{"formula": "monoclinic HfMo7", "sg": "C2/m, no. 12", "case": "dilute-limit Cu incorporation", "xc": "DFT (r2SCAN)", "solution energy of Cu relative to its pure element [eV]": 1.26, "enthalpy of dissolution per Cu atom at saturation [eV]": 1.33, "change in supercell volume due to one Cu atom [Å3]": -6.9, "change in heat of solution ΔH_sol on going from the elemental reference to saturation [eV]": 0.07}
{"formula": "BaV2WO6", "sg": "P-62m", "xc": "DFT (r2SCAN)", "calculated bandgap energy [eV]": 1.01}
{"formula": "orthorhombic PbLu2S4", "sg": "Pnma, no. 62", "xc": "r2SCAN+rVV10", "net magnetic moment μ [Bohr magnetons per atom]": 0.00}
{"formula": "rhombohedral CaFeMoSb2(PO4)6", "sg": "R3, no. 146", "case": "carriers: both", "xc": "hybrid DFT (HSE06)", "remark": "without spin-orbit coupling", "me* (HSE06, lightest direction) [m₀]": 23.97, "me* (HSE06, heaviest direction) [m₀]": 30.87, "assured electron density-of-states effective mass (HSE06) [m₀]": 7.90, "electron complexity factor (HSE06)": 0.2, "assured electron complexity factor (HSE06)": 0.2, "smallest HSE06 direct gap between the first and second conduction bands near the band edge [eV]": 0.01}
{"formula": "triclinic Sc5Te4Se4", "sg": "P-1, no. 2", "xc": "r2SCAN+rVV10", "calculated bandgap energy [eV]": 0.00}
{"formula": "monoclinic Li6TlSn8Br24", "sg": "C2, no. 5", "xc": "the Bethe-Salpeter equation (on r2SCAN's bands)", "S1 exciton binding energy (BSE) [eV]": 0.449, "splitting between the lowest singlet and the first non-dark singlet [meV]": 78, "exciton singlet–triplet splitting [meV]": 23.4}
{"formula": "monoclinic Lu2Sc3O7", "sg": "C2/m, no. 12", "xc": "DFT (PBEsol)", "bulk modulus B0 [GPa]": 189}
{"formula": "spinel LiV2O4", "xc": "DFT (r2SCAN)", "theoretical density [g/cm3]": 4.15, "E_hull (compound itself excluded from the hull) [meV per atom]": 12, "cohesive energy [eV atom⁻¹]": 5.80, "density of states at the Fermi energy [per eV per atom]": 0.15}